Calculated properties

formula & case & theory & remark & result \\
\hline
HfO$_2$ in the monoclinic P21/c phase & ε$_{xx}$ = ε$_{yy}$ = -2% referred to the polar phase's (101) plane, this phase's own lowest-energy orientation & HSE06 on r²SCAN+rVV10 geometries & not checked against measurements; the monoclinic phase is strongly distorted & calculated bandgap 6.30 eV \\
rock-salt MgO & (111) film at -2% biaxial strain, space group R-3m & LDA & not checked against measurements & calculated bandgap 5.29 eV \\
antipolar orthorhombic (Pbca) HfO2 with Mg on 6.25% of the cation sites and compensating vacancies on 3.12% of the O sites & stress-free, one quasi-random Hf30Mg2O62 cell & HSE06 on r²SCAN+rVV10 geometries & not checked against measurements & calculated bandgap (counting any defect levels) 5.63 eV \\
tetragonal (P42/nmc) HfO$_2$ doped with 6.25 at.% Ti (cation basis) & in-plane lattice fixed to the polar phase's (111) plane at 0% biaxial strain, most stable orientation of this phase, one Hf$_{30}$Ti$_2$O$_{64}$ special quasirandom structure & r2SCAN & not checked against measurements; the tetragonal cell is distorted, and is tetragonal only on average & calculated bandgap (counting any defect levels) 3.88 eV \\
wurtzite Al0.75Sc0.25N with Ga on 33.3% of the cation sites & stress-free, one quasi-random Al20Ga16Sc12N48 cell, lowest unconstrained path found for polarization reversal in 48 formula units & HSE06 on r²SCAN+rVV10 geometries & - & calculated bandgap (at the transition state) 3.83 eV \\
cubic zinc-blende GaN with 25% of the cations substituted by Mg and 25% by Zr & fully relaxed Ga$_{24}$Mg$_{12}$Zr$_{12}$N$_{48}$ supercell, one special quasi-random structure & r²SCAN+rVV10 & the same calculation in HSE06 missed its lab check & calculated bandgap (counting any defect levels) 1.97 eV \\
an SnS-type monolayer of SnSe & at +2% strain along the zigzag axis with the other axis held, relaxed from a polar start & HSE06 on r²SCAN+rVV10 geometries & not checked against measurements & calculated bandgap 1.74 eV \\
noncentrosymmetric orthorhombic Pca2₁ polymorph of ZrO$_2$ & ε$_{xx}$ = ε$_{yy}$ = 0% referred to the polar phase's (001) plane, this phase's own lowest-energy orientation & HSE06 on r²SCAN+rVV10 geometries & not checked against measurements & calculated bandgap 5.52 eV \\